DFT results

CCSD(T)//ωB97X-D3(BJ) run on gas-phase dissociation BCl(OiPr) → BCl + OiPr (remark: not checked against measurements) finished: bond strength (BDE, 0 K) = 4.13 eV
CCSD(T)//ωB97X-D3(BJ) run on Cl atom loss from gaseous WCl2 to form WCl (remark: not checked against measurements; a ground state's spin is unsure) finished: bond strength (BDE, 0 K) = 4.48 eV